DFT results

| crystal | symmetry | functional | ΔE_mix vs. Pm W2Mo2S5Se3 and Pm Ta2Mo2S5Se3 [meV/atom] |
|---|---|---|---|
| TaWMo2S5Se3 | No. 6 | PBE+D3(BJ) | 4.367 |